First-principles data

Within RPBE//r²SCAN+rVV10, the etch step (*O)SiF3 + HF(g) + HF(g) → *OH + HF(g) + SiF4(g) (HF breaking the last Si-O back bond, with a second HF as the proton's relay; once the site has reacted with 2 HF) on a-SiO2 surface at a coverage of 4.1 F nm⁻² (initial coordination shell of the reacting Si: 3 F at 1.56, 1.57 and 1.57 Å plus 1 O at 1.60 Å, scissile bond 1.60 Å, supercell area 1.45 nm²) (remark: r2SCAN+rVV10 missed its lab check on barriers; one patch of a glass that a learned potential made; one site of one small amorphous model; the surface is metastable, as it has a lower form) is found to have an activation barrier relative to the adsorbed reactants of 2.04 eV, a transition-state energy relative to the separated reactants of 1.41 eV and a reverse barrier from the adsorbed products of 1.28 eV.